Simulation summary

crystal	symmetry	functional	remark	energy of formation [eV per atom]
RhRbO2	#166	WC	doubtful: it includes the strain energy of another functional's geometry	-1.04